First-principles data

Calculations on the (0001) surface of Na2PtCuSn2 (P3m1) with DFT-r2SCAN (remark: on the Na side of (0001), C next to Pt, O to Na and Sn) yield a r²SCAN barrier height ΔE‡ for dissociating adsorbed CO2 of 1.45 eV, an Ea(CO2(g) dissociative adsorption, r2SCAN) of 0.24 eV, a r2SCAN energy of CO2 fragments coadsorbed on neighboring sites of -0.24 eV and a r2SCAN saddle-point energy for CO2 dissociation of 0.24 eV.